First-principles data

Within HSE06 ΔSCF on r²SCAN+rVV10 geometries, a Ga atom (in C2H6Ga; bonded to 2 C, and to 2 O of the surface) of reacted GaMe3 (split into C2H6Ga (on O) and CH3 (on Zn)) on hydroxylated wurtzite ZnO(0001) (5.6 bridging OH/nm²) (θ = 0.92 nm⁻²) (remark: not checked against measurements; the slab has an unscreened polarization field; other products may be lower) is found to have a Ga 2p3/2 core-level shift with respect to Ga bound to 3 C in gaseous Ga(CH3)3 of -2.76 eV.
Within LAK on r²SCAN geometries, an O atom (bonded to 2 In, 1 Ga and 1 Zn at 2.02 to 2.40 Å) in amorphous In-Ga-Zn-O (In:Ga:Zn = 5:1:3) (defect-free, melt-quenched sample 4) (remark: such values missed their lab check; a learned potential made the glass) is found to have a ¹⁷O quadrupole coupling constant (C_Q) of 4.29 MHz.